Computed values

HSE06 ΔSCF on r2SCAN+rVV10 geometries predicts that an N atom (in C9H24N3O3Zr; bonded to 2 C and Zr; one of 3 alike) of the adsorbed product of the step O-Zr(NEtMe)3* + O3 → O-Zr(NEtMe)2(NMeCHMe-OOOH)* (earlier: Zr(NEtMe)4 binds at O-H and loses NEtMe as HNEtMe) on hydroxylated α-cristobalite SiO2(101) (single silanols, 4.9 OH/nm²) (at a coverage of 0.61/nm²) (remark: its lab check passed, but had no case like this; the product may have lower forms) has a BE(N 1s) relative to E_vac of the surface prior to adsorption (single-line experimental calibration) of 402.84 eV.
r2SCAN ΔSCF on r2SCAN+rVV10 geometries gives an N atom (bonded to 2 C and Si, and to Ta of the surface; one of 2 alike) of intact adsorbed SiH2(NEt2)2 on clean c-TaN(100) with a distorted structure (at a coverage of 0.65/nm²) (remark: its lab check passed, but had no case like this; the thin slab distorts; the surface is metastable, as it has a lower form; the slab is probably too thin, so it may be 0.4 eV off; the hole is probably overscreened in this small cell) a N 1s binding energy (referenced to the Fermi level, calibrated to one measured line) of 399.91 eV, a N 1s core-level shift with respect to the substrate line of 1.49 eV and a screening component of the substrate-referenced nitrogen 1s binding-energy shift of 1.19 eV.
PBEsol ΔSCF on r2SCAN+rVV10 geometries gives an N atom (in C4H12N2Zr; bonded to 2 C and Zr, and to Hf of the surface) of the adsorbed product of the step O-H* + O-Zr(NMe2)3* → (O)2Zr(NMe2)2* + HNMe2 (earlier: Zr(NMe2)4 binds at O-H and loses NMe2 as HNMe2) on surface-hydroxylated m-HfO2(-111) (2.3 OH_t and 2.3 OH_br per nm²) (at a coverage of 0.76/nm²) (remark: its lab check passed, but had no case like this; the product may have lower forms) a BE(N 1s) relative to E_vac of the surface prior to adsorption (single-line experimental calibration) of 403.15 eV.
PBEsol ΔSCF on r2SCAN+rVV10 geometries predicts that an N atom (bonded to H, and to 3 Ir of the surface) of intact adsorbed NH on Ir(111) surface with a 1/4 ML (2×2) oxygen overlayer in fcc hollow sites (at a coverage of 0.98/nm²) has a N 1s binding energy (referenced to the Fermi level, calibrated to one measured line) of 398.30 eV.
HSE06 ΔSCF on r2SCAN+rVV10 geometries gives an N atom (in Cl3H3N2W; bonded to H, N and W) of the adsorbed product of the step N-WCl4* + N2H4 → N-WCl3(NHNH2)* + HCl (earlier: WCl5 binds at N-H and loses Cl as HCl) on (0001) surface of β-Si3N4 with NH2 and NH coverages of 6.0 and 6.0 nm⁻² (at a coverage of 0.67/nm²) (remark: its lab check passed, but had no case like this; the product may have lower forms) a BE(N 1s) relative to E_vac of the surface prior to adsorption (single-line experimental calibration) of 402.34 eV and a N 1s core-level shift with respect to the substrate line of 1.90 eV.
r2SCAN ΔSCF on r2SCAN+rVV10 geometries predicts that an N atom (bonded to 2 C and Hf) of intact adsorbed Hf(NEt2)4 on bare Mo(110) (coverage 0.65 per nm²) (remark: its lab check passed, but had no case like this; the hole is probably overscreened in this small cell; a charge-transfer final state, so the main line may lie higher) has a N 1s binding energy (referenced to the Fermi level, calibrated to one measured line) of 397.98 eV.
PBEsol ΔSCF on r2SCAN+rVV10 geometries gives a surface N atom (bonded to 3 Ga, and to Si of the adsorbate; 0.2 Å above the adsorbate-free surface's top heavy atom) beside reacted SiHCl3 (split into Cl2HSi (on Ga and N) and Cl (on Ga)) on GaN(10-10) (clean surface) (at a coverage of 1.01/nm²) (remark: its lab check passed, but had no case like this; other products may be lower) a BE(N 1s) relative to E_vac of the surface prior to adsorption (single-line experimental calibration) of 402.88 eV and a N 1s core-level shift with respect to the substrate line of 0.80 eV.
PBEsol ΔSCF on r2SCAN geometries gives an N atom (bonded to 5 Ti at 1.97 to 2.37 Å; 3.1 Å from the defect's centre; in the electrode's outer plane) at O on N's site (in the electrode's outer plane) in a stack of monoclinic ZrO2(010) between TiN(001) electrodes with 5.5 more O per nm² (remark: atoms' shifts narrowly missed their lab check; one small model of the interface) a N 1s BE (vs. EF, calibrated to one measured line) of 396.57 eV, a shift in the nitrogen 1s binding energy from its average in the interior of the electrode in the structure without the defect of -0.83 eV, an initial-state N 1s CLS vs. the mean electrode-interior line without the defect of -0.73 eV and a N 1s BE shift due to core-hole screening, relative to the mean line inside the electrode with the defect absent of -0.10 eV.
PBEsol ΔSCF on r2SCAN+rVV10 geometries gives an N atom (bonded to H and 2 C, and to Al of the surface; donating 2 H bonds to F) of intact adsorbed HNMe2 on AlN(0001) with a 3:4 ratio of adsorbed F to top-layer Al (at a coverage of 1.00/nm²) (remark: its lab check passed, but had no case like this; the slab has an unscreened polarization field; the slab's own field lowers the top's lines by roughly 0.55 eV against the substrate's; a bond of the surface opens) a BE(N 1s) relative to E_vac of the surface prior to adsorption (single-line experimental calibration) of 406.23 eV and a N 1s core-level shift with respect to the substrate line of 2.76 eV.
PBEsol ΔSCF on r2SCAN geometries predicts that an N atom (bonded to 6 Ti at 2.08 to 2.11 Å; 3.0 Å from the defect's centre; 2.1 Å into the electrode from the electrode's other outer plane) at O on N's site (4.2 Å into the electrode from the electrode's outer plane) in a stack of amorphous HfO2 between TiN(001) electrodes (remark: atoms' shifts narrowly missed their lab check; one small model of the interface; the stack has a lower, rebuilt form) has a N 1s BE (vs. EF, calibrated to one measured line) of 397.62 eV, a shift in the nitrogen 1s binding energy from its average in the interior of the electrode in the structure without the defect of 0.26 eV, an initial-state N 1s CLS vs. the mean electrode-interior line without the defect of 0.18 eV and a N 1s BE shift due to core-hole screening, relative to the mean line inside the electrode with the defect absent of 0.08 eV.
HSE06 ΔSCF on r2SCAN+rVV10 geometries predicts that an N atom (in a molecule with no bond to the surface; bonded to 2 C and Ta; N-C 1.45 Å, N-Ta 1.98 Å) of intact adsorbed Ta(NMe2)5 on H-terminated Si(100)-(2×1) (one H per dimer atom) (at a coverage of 0.85/nm²) (remark: its lab check passed, but had no case like this) has a BE(N 1s) relative to E_vac of the surface prior to adsorption (single-line experimental calibration) of 402.70 eV.
r2SCAN ΔSCF gives an N atom (bonded to 6 Ta at 2.18 to 2.29 Å; 3.2 Å from the defect's centre; 4.4 Å into the electrode from the electrode's outer plane) at an N vacancy (4.4 Å into the electrode from the electrode's outer plane) in a stack of TaN(001)/a-Al2O3/TaN(001) MIM structure with 4.8 added oxygen atoms per nm² (remark: atoms' shifts narrowly missed their lab check; one small model of the interface; the stack has a lower, rebuilt form) a N 1s BE (vs. EF, calibrated to one measured line) of 397.77 eV and a shift in the nitrogen 1s binding energy from its average in the interior of the electrode in the structure without the defect of -0.38 eV.
PBEsol ΔSCF on r2SCAN+rVV10 geometries predicts that an N atom (in C9H24N3Ti; bonded to 2 C and Ti; one of 2 alike) of reacted Ti(NEtMe)4 (split into C9H24N3Ti (on Si and Ti) and C3H8N (on Ti)) on clean (001) face of TiSi2 in the C54 structure (at a coverage of 0.64/nm²) (remark: its lab check passed, but had no case like this; the thin slab distorts; the surface is metastable, as it has a lower form; other products may be lower) has a N 1s binding energy (referenced to the Fermi level, calibrated to one measured line) of 398.02 eV.
r2SCAN ΔSCF on r2SCAN+rVV10 geometries predicts that an N atom (bonded to 2 C and Si, and to Ti of the surface) of intact adsorbed SiMe2(NMe2)2 on hydroxylated anatase TiO2(001) at a terminal OH coverage of 4.7 nm⁻² (at a coverage of 0.78/nm²) (remark: its lab check passed, but had no case like this; the real surface's full reconstruction is left out; at best metastable, as a reacted form is lower) has a BE(N 1s) relative to E_vac of the surface prior to adsorption (single-line experimental calibration) of 404.03 eV.
r2SCAN ΔSCF on r2SCAN+rVV10 geometries predicts that an N atom (in C6H16NSi; bonded to 2 C and Si, and to Ga of the surface) of reacted SiH3(NiPr2) (split into C6H16NSi (on Ga and O) and H (on Ga)) on beta-Ga2O3 (010) (clean surface) (at a coverage of 0.73/nm²) (remark: its lab check passed, but had no case like this; the surface is metastable, as it has a lower form; other products may be lower) has a BE(N 1s) relative to E_vac of the surface prior to adsorption (single-line experimental calibration) of 404.47 eV.
r2SCAN ΔSCF on r2SCAN+rVV10 geometries predicts that an N atom (bonded to 2 H, and to Ti of the surface) of intact adsorbed NH2 on TiN(111), with a full layer of NH in the places of the next N (coverage 1.08 per nm²) (remark: its lab check passed, but had no case like this; an idealized termination; at best metastable, as a reacted form is lower; a bond of the surface opens; the hole is probably overscreened in this small cell) has a N 1s binding energy (referenced to the Fermi level, calibrated to one measured line) of 398.87 eV, a N 1s core-level shift with respect to the substrate line of 1.65 eV and a screening component of the substrate-referenced nitrogen 1s binding-energy shift of 1.79 eV.